With rVV10, we obtain for monoclinic TiHf$_{2}$Se$_{6}$ in C2/m a K$_{0}$ of 36 GPa.